Simulation summary

crystal	space group	case	method	remark	result
Ni5Cu(11-20)	P-6m2, no. 187	6.1 Å film	PBEsol	-	⟨d_NN⟩ 2.366 Å; slab thickness d between the centres of the outermost atoms 4.900 Å; shortest nearest-neighbor distance 2.336 Å
CaTiF5	C2/c, no. 15	oxygen dopant on a fluorine site (site 1 of 3), 1 in 20	PBEsol	-	total magnetic moment per cell 3 μB; max. atomic spin moment m_s 0.706 μB
CrIr3	Pm-3m	(311) surface, 6.8 Å film	rMS-RPBEl	-	density of electronic states g(E) within roughly 0.2 eV on either side of the Fermi level 1.016 states/eV per atom; electron spin polarization in an energy window around E_F 22.31 %; max. atomic spin moment m_s 3.152 μB
Pd2P	Fm-3m	(110) surface, 10.0 Å film	vdW-DF3-opt2	-	density of electronic states g(E) within roughly 0.2 eV on either side of the Fermi level 0.683 states/eV per atom
CdBr2	R-3m, no. 166	two-dimensional structure, 1 layer	LDA	-	hole effective mass (harmonic mean over directions) 0.736 m_0
IrBiSe	P213	Te substituting for Bi, 1 in 8	r2SCAN+rVV10	doubtful	ΔE_sub 0.20 eV
Cu2GeS3	Imm2, no. 44	-	optB86b-vdW	doubtful: the average over energy may be far from the value at the Fermi level itself, and can even change the other way	density of electronic states g(E) within roughly 0.4 eV on either side of the Fermi level 0.131 states/eV per atom
Fe5Al4Si(110)	P4/mmm, no. 123	4.0 Å film	PBEsol	-	E_vac − E_F 4.52 eV
ScCr2AlO6	R3, no. 146	-	LDA+U	-	max. atomic spin moment m_s 2.854 μB
tetragonal Pt2Si	-	rhodium dopant on a silicon site, 1 in 8	PBEsol	-	density of electronic states g(E) within roughly 0.4 eV on either side of the Fermi level 0.503 states/eV per atom
TaPd5Al4(110)	P4/mmm, no. 123	6.3 Å film	optPBE-vdW	-	density of electronic states g(E) within roughly 0.2 eV on either side of the Fermi level 0.415 states/eV per atom
Ti2Rh(001)	Cmcm, no. 63	8.7 Å film	r2SCAN	-	surface energy per unit area 2.05 J m⁻²
HfZrGe2As2	P4mm, no. 99	antimony dopant on an arsenic site (5-fold site), 1 in 8	r2SCAN	-	ΔE_sub 0.79 eV
PdNiGeSi(100)	Pmn2_1, no. 31	8.3 Å film	r2SCAN	-	⟨d_NN⟩ 2.330 Å; slab thickness d between the centres of the outermost atoms 6.834 Å; shortest nearest-neighbor distance 2.203 Å
Cs2Tl3Cl5(100)	C2/m, no. 12	13.3 Å film	r2SCAN	-	surface energy per unit area 0.23 J m⁻²
EuHgPb	P6_3mc, no. 186	-	r2SCAN	doubtful: the average over energy may be far from the value at the Fermi level itself, and can even change the other way	density of electronic states g(E) within roughly 0.2 eV on either side of the Fermi level 0.415 states/eV per atom; electron spin polarization in an energy window around E_F 80.01 %
MgZrN2	Pnma, no. 62	copper dopant on a magnesium site, 1 in 8	HSEsol	-	computed energy gap between occupied and unoccupied states 1.836 eV; total magnetic moment per cell 1 μB; max. atomic spin moment m_s 0.574 μB
SrFeO2Cl(010)	C2/m, no. 12	7.8 Å film	HSE06	not the ground state	surface energy per unit area 0.54 J m⁻²
La3Pt2NiIn3	P31m, no. 157	neutral nickel self-interstitial, 27-atom cell	r2SCAN	-	maximum host-atom displacement Δr_max 0.397 Å
Li2BaGeO4	I-42m, no. 121	-	HISS+SOC	-	effective mass of electrons 0.47 m_0
Au3Ge2(010)	P-1, no. 2	21.0 Å film	HSE06	-	E_vac − E_F 4.50 eV
CaZn	Cmcm, no. 63	neutral zinc vacancy, 24-atom cell	LDA	-	density of electronic states g(E) within roughly 0.4 eV on either side of the Fermi level 0.803 states/eV per atom
MgMnF4(001)	C2/c, no. 15	3.6 Å film	HSE06	-	E_vac − E_CBM 2.34 eV
Ca2Cu2Ga	C2/c, no. 15	-	HSE12s	-	computed energy band gap 0.00 eV